* N_O near the a-SiO2/a-InGaZnO4 interface, distance from interface 1 into the amorphous InGaZnO4: 6.5 Å: HSE06 (remark: one site in one model; a metastable level; the glass itself may hold the carrier; includes a wider rearrangement of the stack; its depth differs with its charge; this method missed its lab check) transition level above valence band of amorphous InGaZnO4 (+2/+1) 2.46 eV, transition level above valence band of amorphous InGaZnO4 (+1/0) 2.07 eV
* missing O atom with S added, near the boundary of amorphous HfO2 on amorphous InGaZnO4, distance from interface 1 into the amorphous HfO2: 5.7 Å: TASK (remark: one site in one model; the passivant doesn't stay bonded at the defect; includes a wider rearrangement of the stack; an unsure charge correction; the same calculation in HSE06 missed its lab check) transition level above valence band of amorphous InGaZnO4 (+6/0) 2.12 eV